Computed values

| compound | space group | case | theory | remark | result | experiment |
|---|---|---|---|---|---|---|
| Cu₆InGe | P4/mmm, #123 | - | r2SCAN | - | a-axis lattice constant 3.746 angstrom; cell length c 7.459 angstrom; mass density 9.024 g/cc; mean NN distance 2.591 angstrom | - |
| CaMn2Bi2 | P-3m1 | - | N12 | not the ground state; doubtful: it relaxed to a cell whose proportions differ from the given one's by over 8% | total magnetic moment per atom 1.18 Bohr magnetons per atom | - |
| HfMoNb | I4mm, #107 | - | HSE06 | - | electronic DOS in a window of about ±0.2 eV centered on the Fermi energy 0.929 states/eV per atom; Fermi-surface average of v_F 4.742 10⁵ m/s | - |
| Fe₂Mn₂Pd₃ | R3m, #160 | - | MACE-MPA-0 (machine-learned potential) | not the ground state | arithmetic mean of the Voigt and Reuss shear moduli 46.61 GPa; polycrystalline Young's modulus (Hill) 122.7 GPa; elastic stiffness coefficient c11 190.7 GPa; elastic stiffness coefficient c12 72.63 GPa; elastic stiffness coefficient c13 60.50 GPa; elastic stiffness coefficient c33 234.3 GPa | - |
| LaPt₂Ga₂ | P4/nmm, #129 | - | r2SCAN | - | formation enthalpy -1.09 eV atom⁻¹ | - |
| MnCu3Zn4 | P4/mmm | - | r2SCAN | doubtful: it relaxed to a cell whose proportions differ from the given one's by over 8% | electronic DOS in a window of about ±0.2 eV centered on the Fermi energy 0.303 states/eV per atom; spin polarization near the Fermi level -13.87 %; largest local magnetic moment (spin contribution) 3.767 μB | - |
| magnesium indium selenide | I4̄, #82 | - | PET-OMat-S+D3(BJ) (machine-learned potential) | - | formation enthalpy -0.72 eV atom⁻¹ | - |
| Rb₂MgIBr₃ | Immm, #71 | - | r2SCAN | - | formation enthalpy -1.87 eV atom⁻¹ | - |
| MgRhNiIn | F4̄3m, #216 | - | PBEsol | without LO-TO splitting | top zone-centre optical mode 286 cm^-1 | - |
| Sr₃Ge₂O₇ | I4/mmm, #139 | +1.5% uniaxial strain along [110] | HSE06 | - | computed bandgap 3.21 eV | - |
| NiPt₃ | Pm3̄m, #221 | on the lattice of NiCd3 | LDA (VWN) | doubtful | Fermi-surface average of v_F 2.385 10⁵ m/s | - |
| Sc6MgZnO2 | Fm-3m | - | HSEsol | - | volume per atom 16.7 A^3/atom | - |
| Co2NiAl5 | R-3m | - | MACE-MPA-0 (machine-learned potential) | - | bulk modulus B_0 125 GPa | - |
| CsCl-type SrTe | Pm-3m | at 3 GPa | HSE06 | - | volume per atom 31.4 A^3/atom | - |
| Ir₃Te₄ | R3̄m, #166 | -1.6% biaxial strain in the (11-20) plane | r2SCAN | - | volume per atom 23.4 A^3/atom | - |
| BeCu₂PbTe₄ | Fmm2, #42 | - | HSE06 | - | computed bandgap 0.00 eV | - |
| AgCu₂BiF₈ | I4̄, #82 | - | MS0 | - | computed bandgap 0.00 eV | - |
| ZnHgSSe | P3m1, #156 | -3% biaxial strain in the (10-10) plane | r2SCAN | - | volume per atom 23.6 A^3/atom | - |
| KAlSe₂ | I4̄2d, #122 | at 8 GPa | HSE06 | - | a-axis lattice constant 7.044 angstrom; cell length c 7.529 angstrom; mass density 3.983 g/cc; mean NN distance 2.514 angstrom; shortest center-to-vertex distance in the K coordination polyhedron 3.057 angstrom; maximum distance from K to its first-shell neighbors 3.057 angstrom | - |
| cerium oxytelluride | I4/mmm, #139 | - | r2SCAN | - | total magnetic moment per atom 0.40 Bohr magnetons per atom | - |
| Zr₂Co₂Cu | C2/c, #15 | - | PET-OMat-S (machine-learned potential) | - | volume per atom 15.5 A^3/atom | - |
| Sr₄Au₄AsPBi₂ | P3m1, #156 | - | PET-MAD-S 1.6 (machine-learned potential) | - | elastic stiffness coefficient c44 24.45 GPa; Poisson's ratio (Voigt–Reuss–Hill average) 0.287; polycrystalline longitudinal sound velocity 3.136 km s⁻¹; polycrystalline shear wave velocity 1.713 km s⁻¹; Debye temperature from elastic wave velocities 189.3 K | - |
| MoNi₄ | R3̄m, #166 | - | MACE-MPA-0 (machine-learned potential) | - | arithmetic mean of the Voigt and Reuss shear moduli 76.29 GPa; polycrystalline Young's modulus (Hill) 204.7 GPa; elastic stiffness coefficient c11 330.0 GPa; elastic stiffness coefficient c12 181.5 GPa; elastic stiffness coefficient c13 134.6 GPa; elastic stiffness coefficient c33 378.2 GPa | Ni0.8Mo0.2 (alloy, Fm-3m): Young's modulus 189 GPa (film, electrodeposited, 29 wt% Mo, about 6 nm grains, nanoindentation) |
| TaRhCoCu | F-43m | - | RPA@PBEsol | doubtful: it includes the strain energy of another functional's geometry | formation enthalpy -0.24 eV atom⁻¹ | - |